Calculated properties

With DFT-PBEsol, we obtain for antipolar orthorhombic (Pbca) Hf0.5Zr0.5O2 doped with 6.25 cat.% Ce (clamped to the polar phase's (001) plane at +3% biaxial strain, in its own lowest orientation, one quasi-random Hf15Zr15Ce2O64 cell) (remark: not checked against measurements) a calculated band gap (counting any defect levels) of 2.1 eV.
With HSE06-D3(BJ)//r2SCAN+rVV10, we obtain for the reaction NH2(g) + H* → NH3(g) (abstraction by a radical) at a surface C atom on hydrogen-covered (000-1) surface of 4H-SiC (0.98 nm² cell) (remark: not checked against measurements) an adsorption energy prior to reaction (negative values indicate binding) of -0.16 eV, a reaction energy from separated reactants to separated products of -0.39 eV, a reaction energy from isolated reactants to adsorbed products (before desorption) of -0.63 eV and a ΔE_des (gaseous product) of 0.24 eV.
With r2SCAN on HSE06 geometries, we obtain for Re on Mg's site in MgO (Fm-3m) (charge +1, spin 1, about D4h symmetry, nucleus: O with 5 Mg at 2.10 to 2.13 Å and 1 Re at 2.13 Å, 2.13 Å from the atom with the most spin, mean of 4 alike) an e²qQ/h for ¹⁷O of -3.20 MHz and a Voronoi spin population of the atom of 0.047 electrons.
With DFT-r2SCAN, we obtain for a complex of Sn substituting for Ga and a missing Zn atom in indium gallium zinc oxide (InGaZnO4) (P2/m) (with its cations ordered, net spin 1 μB at charge 0 and 0 μB at charge -1) (remark: one charge is never the lowest (negative U)) a total mass-weighted distortion ΔQ (0/-1) of 0.96 amu^½ Å and a maximum ionic displacement between the 0 and -1 charge states of 0.04 Å.
With DFT-r2SCAN, we obtain for an In2S3 monolayer (α-In2Se3 prototype) (at -4% biaxial strain, in a form with sixfold metals and the middle anion off-centre, on the polar form's lattice) (remark: not checked against measurements) an E − E_polar of -97.34 meV per 5-atom cell.
Calculations on Au on Zr's site in monoclinic ZrO2 (P21/c) (charge +2, spin 1/2, about C1 symmetry, nucleus: O with 4 Zr at 2.16 to 2.28 Å, 2.54 Å from the atom with the most spin) with DD-PBE0 on HSE06 geometries yield a ¹⁷O isotropic hyperfine coupling constant of -6.38 MHz, a ¹⁷O dipolar hyperfine coupling T (A∥ = a_iso + 2T) of -5.41 MHz, an e²qQ/h for ¹⁷O of -0.61 MHz and a Voronoi spin population of the atom of 0.029 electrons.
With r2SCAN molecular dynamics, we obtain for the recoil ejection of MoCl from the surface of monolayer MoS2 with Cl substituting for S at 8.6 per nm² (kick along the outward normal to the group MoCl as a whole with ligands that it shared with its neighbours, which has 3 Mo-S, 2 Mo-Cl and 2 Cl-Mo bonds to the surface and whose Mo lies 1.97 Å below the highest atom, 1.40 nm² cell at 0 K, one trajectory after a recoil of 12.84 eV, the departing fragment being the kicked atoms with any ligands that hung on them, less any that have broken away) a height gained by the departing fragment at t = 147.56 fs of 3.56 Å, a height gained by the departing fragment at t = 177.28 fs of 4.01 Å, a height gained by the departing fragment at t = 219.75 fs of 4.51 Å, a height gained by the departing fragment at t = 270.71 fs of 5.04 Å, a height gained by the departing fragment at t = 314.7 fs of 5.52 Å and a height gained by the departing fragment at t = 369.91 fs of 6.03 Å.
Calculations on an O atom (neighbours Ga at 1.93 Å (which has 4 O), In at 2.13 Å (5 O), In at 2.27 Å (6 O), In at 2.29 Å (6 O)) in amorphous oxide of In and Ga in the atomic ratio 3:1 (defect-free, quenched sample 5, 1 eV broadening, energy scale calibrated to ZnO's measured peak) with LAK with a full core hole on r2SCAN geometries (remark: such values missed their lab check; a learned potential made the glass) yield a X-ray absorption onset E_onset at the O K edge (0.25 Mb criterion) of 532.05 eV, an absorption-weighted mean photon energy ⟨E⟩ at the O K edge from 528 to 548 eV of 538.23 eV, an O K-edge XAS peak position (1st of 2 peaks) of 533.9 eV and an energy position of oxygen K-edge XANES peak 2 of 2 of 538.2 eV.
With optB88-vdW//rev-vdW-DF2, we obtain for N(CH3)3(a) → CH3N(CH2)CH3(a) + H(a) on the Al-terminated (10-11) face of Ni2Al3 (remark: the same calculation in rev-vdW-DF2 missed its lab check) a forward barrier Ea,fwd, referenced to the adsorbed reactant of 1.25 eV and an apparent activation energy relative to the gas-phase reactant of 0.10 eV.
With HISS, we obtain for an As_2O≡Ga• centre near the interface of Al2O3 on Ga-terminated GaAs(001) (0.8 Å into the GaAs from interface 1, the upper cation-terminated (001) face of GaAs against Al2O3, total charge 0, reaction: among the atoms of Ga-H + H′2, a step that breaks Al-H and H-H and forms Ga-H and H-H) (remark: one path at one site in one model; the start was held apart, and is no minimum; not checked against measurements) a reaction energy, ΔE of -1.03 eV.
With rev-vdW-DF2, we obtain for Al(N(CH3)2)3(ads) → Al(N(CH3)2)2(ads) + N(CH3)2(ads) on NiAl(100), Al termination a r(Al···N) of the scissile bond in the transition structure of 3.28 Å, an imaginary frequency of the transition state (magnitude, rigid slab) of 73 cm⁻¹, a q_Bader(ads) at the TS of -1.51 e and a ZPE correction to Ea,fwd of -0.04 eV.
Calculations on Cl loss from NiCl2* to give NiCl* and Cl* on the Si-terminated (111) facet of NiSi2 already carrying 15.6 Ni adatoms per nm² (1.15 nm² cell) with RPBE//rev-vdW-DF2 (remark: this method puts whole depositions too far uphill) yield a reaction energy at infinite separation of the adsorbed species of 0.32 eV.